Computed values

Formula & Symmetry & System & Method & Remark & Result \\
\hline
ScHf5N5 & P-1 & neutral Hf vacancy (site 3 of 3), 33-atom cell & optB88-vdW & - & DOS within ~0.4 eV of EF 0.318 states/eV per atom \\
FeCo₂InN & P4/mmm & O(N) defect, 1-in-6 replacement & r2SCAN & - & DOS within ~0.4 eV of EF 0.487 states/eV per atom; spin polarization P close to the Fermi level -52.83 %; cell spin magnetic moment 26.12 μ_B; max. atomic spin moment ms 2.296 μ_B \\
1T-TaS2 & P-3m1 & Zn substituting for Ta, 25% Zn & HSE06+D3(BJ) & - & DOS within ~0.4 eV of EF 0.230 states/eV per atom \\
Mo₂V₂Se₇Te & Cm & neutral Hᵢ defect, 24-atom simulation cell & r2SCAN+rVV10 & - & DOS within ~0.4 eV of EF 0.144 states/eV per atom; spin polarization P close to the Fermi level 4.80 %; cell spin magnetic moment 2.986 μ_B; max. atomic spin moment ms 1.163 μ_B \\
CaPd₂Sn & Pmmn & neutral Pd(Sn) defect, 32-atom simulation cell & PBEsol & - & DOS within ~0.4 eV of EF 0.429 states/eV per atom \\
Ru4IrNi2 & P3m1 & Pt substituting for Ru (site 5 of 8), 4.17% Pt & r2SCAN & - & DOS within ~0.4 eV of EF 1.097 states/eV per atom \\
PdTe2 & P-3m1 & Be substituting for Pd, 1 in 9 & AM05 & - & DOS within ~0.4 eV of EF 0.474 states/eV per atom \\
LaPt4CuGa2 & R-3m & Zn substituting for Ga, 25% Zn & r2SCAN & - & DOS within ~0.4 eV of EF 0.403 states/eV per atom \\
Mg5ZnIn2 & C2/m & - & r2SCAN+rVV10 & - & DOS within ~0.4 eV of EF 0.355 states/eV per atom \\
Ba₃ZrRu₂O₉ & P6₃/mmc & Bi(Ru) defect, 1-in-4 replacement & SOGGA & - & DOS within ~0.4 eV of EF 0.435 states/eV per atom \\
CoPtO₄ & I4₁md & - & HISS & - & DOS within ~0.4 eV of EF 0.069 states/eV per atom; spin polarization P close to the Fermi level -97.31 %; max. atomic spin moment ms 0.377 μ_B \\
Y₄Ni₂InSn₄ & P1̄ & neutral Inᵢ defect, 33-atom simulation cell & AM05 & - & DOS within ~0.4 eV of EF 0.529 states/eV per atom \\
Sr₃Zr₂RuO₉ & P4/mmm & neutral Oᵢ defect, 30-atom simulation cell & r2SCAN & - & DOS within ~0.4 eV of EF 0.143 states/eV per atom; spin polarization P close to the Fermi level -83.54 %; cell spin magnetic moment 6.082 μ_B; max. atomic spin moment ms 1.257 μ_B \\
Y₅S₇ & C2/m & - & HSE12 & - & DOS within ~0.4 eV of EF 0.110 states/eV per atom \\
YLu₅Ru₄Ni₂ & I4/mmm & - & PBEsol & - & DOS within ~0.4 eV of EF 0.550 states/eV per atom; Voigt–Reuss–Hill shear modulus 56.86 GPa; isotropic Young's modulus in the Voigt–Reuss–Hill (VRH) scheme 148.1 GPa; maximum phonon frequency at Γ (simulation cell) 200.4 cm^-1; enthalpy of mixing ΔH_mix from the P4/mmm end members Y₃Ru₂Ni and Lu₃Ru₂Ni 3.656 meV/atom; Voigt-Reuss-Hill Poisson ratio ν_VRH 0.303 \\
Ba₂In₅Al₃ & P4̄m2 & neutral V(Al) defect (4-fold site), 30-atom simulation cell & LDA & - & DOS within ~0.4 eV of EF 0.322 states/eV per atom \\
TaNbWCo₉ & Amm2 & - & HSE06 & - & DOS within ~0.4 eV of EF 0.483 states/eV per atom \\
Ag₃Al₅ & P2/m & neutral V(Al) defect (next to 3 Ag and 9 Al), 32-atom simulation cell & r2SCAN & - & DOS within ~0.4 eV of EF 0.310 states/eV per atom \\
SnSi₆C₂Ge₅ & P1 & - & GFN1-xTB (tight binding) & - & DOS within ~0.4 eV of EF 0.104 states/eV per atom \\
LaRh₂P₂ & I4/mmm & - & r2SCAN & - & DOS within ~0.4 eV of EF 0.382 states/eV per atom \\
Hf₆Ir₅Rh & P1̄ & neutral Ir(Hf) defect (site 1 of 3), 24-atom simulation cell & HSE06 & - & DOS within ~0.4 eV of EF 0.376 states/eV per atom \\
Sr₂Rh₄Ga₃Sn & P4̄m2 & neutral Sn(Rh) defect (site 1 of 3), 30-atom simulation cell & r2SCAN & - & DOS within ~0.4 eV of EF 0.479 states/eV per atom \\
WNi₁₂Zn₃ & P4/mmm & Co(Ni) defect (site 4 of 5), Co doping level: 8.33% & HSE06 & - & DOS within ~0.4 eV of EF 0.290 states/eV per atom; spin polarization P close to the Fermi level -33.46 %; cell spin magnetic moment 4.496 μ_B; max. atomic spin moment ms 1.992 μ_B \\
ZrPtPd₂ & P4/mmm & neutral V(Pt) defect, 32-atom simulation cell & r2SCAN & doubtful: the average over energy may be far from the value at the Fermi level itself, and can even change the other way & DOS within ~0.4 eV of EF 0.453 states/eV per atom \\